We ran r2SCAN+rVV10 on the Nb$_{2}$PS$_{10}$ (021) surface [#18] (P termination above S, S and 8 S) and found that its work function is 5.42 eV. When the (010) surface of VMn2NiP2 [Pmc21] (ending in Mn over P) is calculated with DFT (r2SCAN), the out-of-plane displacement of outer manganese atoms (positive away from the slab centre) is -0.10 angstrom. We ran r2SCAN+rVV10 with HSE06 band edges on the Te$_{\mathrm{Al}}$ defect in lithium aluminum telluride [#122] and found that its number of unpaired electrons per defect of charge +3 is 0.00, its number of unpaired electrons per defect of charge +1 is 0.00, its number of unpaired electrons per defect of charge 0 is 1, its number of unpaired electrons per defect of charge -1 is 0.00, its number of unpaired electrons per defect of charge -2 is 1 and its number of unpaired electrons per defect of charge -3 is 0.00. We ran DFT (r2SCAN) on Ba and La on each other's sites in BaLa2ZnS5 [I4/mcm] (charge: 0) and found that its close anti-site pair energy is 1.21 eV. We ran DFT (r2SCAN) on the Y$_{2}$Ir$_{3}$Al (10-11) surface [#166] (a half layer of Y termination above Ir$_{2}$Al) and found that its work function is 2.93 eV. When the Mg$_{15}$Si (0001) surface [#187] (Mg$_{3}$Si termination above 3 Mg) is calculated with DFT (r2SCAN), the work function is 3.80 eV. We ran DFT (r2SCAN) on the BaPdSn (001) surface [#14] (Pd termination above BaSn) and found that its azimuthally averaged tensile surface stress is 0.6 N/m. We ran DFT (r2SCAN) on the PtSi$_{3}$P$_{2}$ (014) surface [#1] (PtSi$_{2.5}$P$_{1.5}$ (out of PtSi$_{3}$P$_{2}$) termination above PtSi$_{3}$P$_{2}$) and found that its work function is 4.61 eV. We ran DFT (r2SCAN) on the neutral V$_{\mathrm{Ba}}$ defect in BaNd$_{2}$O$_{4}$ [#62] (at the Ba-rich extreme) and found that its defect formation energy without geometry optimisation is 9.65 eV. We ran r2SCAN+rVV10 on the cesium tetraiodomercurate (001) surface [#11] (Cs termination above I) and found that its out-of-plane displacement of outer cesium atoms (positive away from the slab centre) is -0.24 angstrom. When the GdNiGe$_{3}$ (131) surface [#65] (NiGe$_{3}$ termination above 2 Gd) is calculated with DFT (r2SCAN), the E$_{surf}$ is 1.08 J m-2. When the Nb$_{5}$Pd$_{4}$P$_{4}$ (001) surface [#87] (Nb$_{5}$Pd$_{4}$P$_{4}$ termination above Nb$_{5}$Pd$_{4}$P$_{4}$) is calculated with DFT (r2SCAN), the azimuthally averaged tensile surface stress is 3.1 N/m. We ran r2SCAN with HSE06 band edges on O vacancy in Sr2Bi2O7 [Imma] (site 8h at 0 0.09 0.27, in equilibrium with the phases into which the crystal would decompose) and found that its E$_{form}$ (E$_{F}$ at midgap) is -0.45 eV. When the I$_{\mathrm{Se}}$ defect in barium diselenide [#15] is calculated with hybrid DFT (HSE06), the charge-state transition level (−/+) referenced to the VBM is 0.86 eV and the charge-state transition level (−/+) under the CBM is 0.78 eV. When the In$_{\mathrm{Ga}}$ defect in In$_{3}$GaN$_{4}$ [#8] (assuming phase equilibrium with the bulk decomposition products) is calculated with r2SCAN with HSE06 band edges (remark: Its formation energy is below zero at every Fermi level, so either the crystal takes up this defect in bulk, or a competing phase that would limit it isn't listed), the defect formation energy at the valence band maximum (q = 0) is -0.41 eV. When the H$_{\mathrm{i}}$ defect in double perovskite Sr$_{2}$NdTaO$_{6}$ (in the growth limit that most favours this defect) is calculated with r2SCAN with HSE06 band edges, the defect formation energy at the valence band maximum (q = +1) is -1.96 eV and the defect formation energy at the valence band maximum (q = -1) is 6.11 eV. We ran hybrid DFT (HSE06) on the MgCdSi$_{2}$P$_{4}$ (001) surface [#82] (a half layer of P termination above MgSi, from the bulk band edges) and found that its ionization energy is 6.23 eV. We ran DFT (r2SCAN) on the ZrFeP (100) surface [#62] (a half layer of Zr termination above Zr) and found that its work function is 3.32 eV. When the V$_{\mathrm{F}}$ defect in CdPdF$_{6}$ [#148] is calculated with r2SCAN with HSE06 band edges, the full width at half maximum of the emission band at 300 K for electron capture at charge +1 is 0.58 eV. We ran DFT (r2SCAN) on the BaPtGa$_{3}$ (001) surface [#107] (a half layer of Ba termination above Pt) and found that its work function is 1.91 eV. We ran r2SCAN with HSE06 band edges on the Cl$_{\mathrm{F}}$ defect in zirconium tetrafluoride [#14] (crystallographic site 4e, x/a = 0.14, y/b = 0.66, z/c = 0.52) (remark: further charges may be stable) and found that its full width at half maximum of the emission band at 300 K for electron capture at charge +1 is 0.90 eV. We ran DD-RSH-CAM on the Si$_{\mathrm{Ge}}$ defect in Zn$_{2}$GeSiN$_{4}$ [#82] (remark: further charges may be stable) and found that its charge-state transition level (0/2+) referenced to the VBM is 0.08 eV and its charge-state transition level (0/2+) under the CBM is 4.51 eV. When C on Ga's site next to interstitial F in wurtzite GaN [P63mc] is calculated with DFT (r2SCAN) (remark: C_Ga–F_i(+2) can rearrange into a lower defect; C_Ga–F_i can rearrange into a lower defect; F_i can rearrange into a lower defect), the E$_{b}$ for C$_{\mathrm{Ga}}^{+}$ + F$_{\mathrm{i}}^{+}$ ⇌ (C$_{\mathrm{Ga}}$-F$_{\mathrm{i}}$)$^{2+}$ (positive means attraction) is 1.13 eV. We ran DFT (r2SCAN) on the (001) surface of WGe2 [Pnma] (ending in Ge over Ge) and found that its azimuthally averaged tensile surface stress is 5.4 N/m. We ran hybrid DFT (HSE06) on V on Li's site in Li8N2Te [I41md] (site 8b at 0 0.15 0.18) and found that its charge-state transition level (3+/4+) referenced to the VBM is 0.39 eV, its charge-state transition level (3+/4+) under the CBM is 2.99 eV, its charge-state transition level (2+/3+) referenced to the VBM is 0.99 eV, its charge-state transition level (2+/3+) under the CBM is 2.39 eV, its charge-state transition level (+/2+) referenced to the VBM is 1.93 eV and its charge-state transition level (+/2+) under the CBM is 1.46 eV. When Sr migration by the vacancy mechanism in SrBi2O4 [C2/m] (charge: 2, path: the easiest) is calculated with r2SCAN+rVV10 on a learned potential's paths, the migration energy is 0.83 eV. When the BaSrCuO$_{3}$ (100) surface [#12] (BaSrO$_{2}$ termination above Cu$_{2}$O$_{2}$, from the bulk band edges) is calculated with DFT (r2SCAN), the ionization energy is 2.31 eV. When Tb on La's site in La2Pd2O5 [P42/m] (in the growth that favours it most) is calculated with r2SCAN with HSE06 band edges, the E$_{form}$ (E$_{F}$ at midgap) is 0.20 eV. We ran r2SCAN with HSE06 band edges on the Pm$_{\mathrm{Sc}}$ defect in ScAl$_{3}$C$_{3}$ [#194] (in the growth limit that most favours this defect) and found that its defect formation energy at the valence band maximum (q = 0) is 0.28 eV, its defect formation energy at the valence band maximum (q = -1) is 1.20 eV and its defect formation energy at the valence band maximum (q = -2) is 2.22 eV. When the cubic lanthanum aluminate (110) surface (a half layer of O termination above LaAlO) is calculated with DFT (r2SCAN), the out-of-plane displacement of outer oxygen atoms (positive away from the slab centre) is -0.31 angstrom. We ran r2SCAN+U on the neutral V$_{\mathrm{Ba}}$ defect in Ba$_{2}$Ti$_{6}$O$_{13}$ [#12] (at the Ba-rich extreme) and found that its defect formation enthalpy ΔH$_{f}$ is 4.16 eV. When the BaSeF$_{6}$ (11-20) surface [#166] (2 F termination above BaSeF$_{2}$) is calculated with DFT (r2SCAN), the E$_{surf}$ is 0.16 J m-2.